formula & symmetry & case & method & remark & result \\
\hline
3C-silicon carbide & - & W$_{\mathrm{Si}}$ defect, most favourable atomic arrangement for each defect charge & r2SCAN & not checked against measurements & relaxation volume (charge +1, Fermi level at the valence band top) 6.7 Å³; relaxation volume (charge +1, Fermi level at the conduction band bottom) 6.2 Å³; slope of the formation energy with tensile biaxial strain in the (001) plane (charge +1, Fermi level at the valence band top, minimum over orientations) -146 meV/%; slope of the formation energy with tensile biaxial strain in the (001) plane (charge +1, Fermi level at the valence band top, maximum over orientations) -90 meV/%; slope of the formation energy with tensile strain under uniaxial stress along [110] (charge +1, Fermi level at the valence band top, minimum over orientations) -78 meV/%; slope of the formation energy with tensile strain under uniaxial stress along [110] (charge +1, Fermi level at the valence band top, maximum over orientations) -48 meV/% \\
polar orthorhombic ZrO$_{2}$ (space group Pca2_1) with 6.25% of the cations replaced by In and 6.25% by Nb & - & zero external stress, single Zr$_{28}$In$_{2}$Nb$_{2}$O$_{64}$ SQS cell, concerted ferroelectric switching via tetragonal geometry & r2SCAN & not checked against measurements & switching barrier 35.3 meV per formula unit; energy of the reversed state relative to the start, with the dopants left in place -0.8 meV per formula unit; spontaneous polarization (half the charge switched along c) 51.2 μC/cm² \\
gas-phase reaction SiH3CH3 → CH4 + SiH2 & - & - & ωB97M(2)//PBE0-D3(BJ) & not checked against measurements & reaction enthalpy at 298 K 222.6 kJ/mol \\
atomic H adsorbed on Co/Si-terminated CoSi(100) precovered with 3.8 CO per nm² & - & surface cell area 1.56 nm² & optB88-vdW//rev-vdW-DF2 & the same calculation in rev-vdW-DF2 missed its lab check on clean surfaces; the clean surface's cell may differ in width & change in adsorption energy from the clean surface (positive if weaker) 0.02 eV \\
SiO* → O* + Si* on Rh(111) & - & - & RPBE//rev-vdW-DF2 & - & activation barrier from the adsorbed reactant 1.40 eV; energy of the transition state relative to the gas-phase reactant -1.09 eV \\
gas-phase reaction SnI → Sn + I & - & - & PBE0-D3(BJ) & spin-orbit coupling is treated only roughly & bond dissociation enthalpy at 298 K 258.0 kJ/mol; reaction entropy at 298 K and 1 bar 77 J/(mol K) \\
amorphous oxide with a metal composition of In:Ga:Zn = 2:1:3 & - & Zn atom (bonded to 4 O; 3.35 Å from the defect) at interstitial H (charge -1; as H on metal; nearest metals Zn at 1.6 Å, Zn at 1.7 Å, In at 2.9 Å, In at 3.1 Å and Zn at 3.3 Å) & r2SCAN & not checked against measurements; a learned potential made the glass; usually not the lowest form at this charge; without the cell's charged background, about 0.2 eV higher per unit of positive charge; with the core hole its sign may differ & initial-state Zn 1s binding-energy shift (relative to its element's mean in the defect-free film) -0.16 eV; initial-state Zn 1s binding-energy shift (relative to the same atom without the defect) 0.05 eV \\
monoclinic HfZrO$_{4}$ (HZO) & Pc, #7 & C$_{\mathrm{O}}$–V$_{\mathrm{O}}$ complex, polar orthorhombic phase, Hf and Zr in alternate (001) planes, charge +2, on the O site with 2 Hf at 2.04 to 2.14 Å and 1 Zr at 2.17 Å and the O site with 2 Zr at 2.03 to 2.16 Å and 1 Hf at 2.13 Å, atom: O with 1 C at 1.57 Å, 1 Hf at 2.13 Å and 2 Zr at 2.14 to 2.21 Å, 1.6 Å from the defect & r2SCAN ΔSCF & such values missed their lab check & core-level O 1s binding-energy shift (relative to the same site in the perfect crystal) 1.76 eV; core-level O 1s binding-energy shift (relative to the mean over O's sites in the perfect crystal) 1.54 eV; initial-state part of the O 1s shift (relative to the same site in the perfect crystal) 1.86 eV; final-state (screening) part of the O 1s shift (relative to the same site in the perfect crystal) -0.10 eV \\
interstitial O in amorphous In2O3 & - & at a site where it rests at charge 0 as a peroxide ion, with O bonded to In at 2.13 Å, In at 2.32 Å, and O bonded to In at 2.18 Å, In at 2.20 Å, In at 2.47 Å & r2SCAN & a learned potential made the glass; not checked against measurements, and a related check on crystals missed; one site in one model & transition level above valence band (0/-2) 0.17 eV \\
elementary step CHCCCHCHC* + * → CCHCHC* + CHC* on Ir(211) & - & - & harmonic transition-state theory on rev-vdW-DF2 & this method missed its lab check on barriers & log10 of the forward rate constant in s⁻¹ (200 °C) 2.2; log10 of the forward rate constant in s⁻¹ (300 °C) 4.1; log10 of the forward rate constant in s⁻¹ (400 °C) 5.4; log10 of the backward rate constant in s⁻¹ (300 °C, per site at unit coverages) -0.3 \\
Cu & Fm-3m & H-P pair (interstitial H and P on Cu's site), 108-site supercell, 2.39 Å apart, sharing no host neighbours, H beside 5 Cu & r2SCAN & not checked against measurements & binding energy (positive if they attract) -0.303 eV \\
gas-phase reaction [AlCl2Br]2 → 2 AlCl2Br & - & - & a collision-limit estimate on ωB97M(2)//PBE0-D3(BJ) & not checked against measurements & log10 of an upper bound on the high-pressure rate constant in s⁻¹ (200 °C) 5.5; log10 of an upper bound on the high-pressure rate constant in s⁻¹ (300 °C) 7.9; log10 of an upper bound on the high-pressure rate constant in s⁻¹ (400 °C) 9.6 \\